Computed values

r2SCAN+rVV10 predicts that RbCrSnS4 [Pm] has a per-atom electron population of the occupied Sn(5p) states of 2.0, a per-atom electron population of the occupied S(3p) states of 4.7 and a mean energy of the filled sulfur 3p states measured from the valence band edge of -2.14 eV.
r²SCAN gives Ti3TcRh2 [P4/mmm] a resistivity–mean free path product along the worst axis of 19.0 ×10⁻¹⁶ Ω m².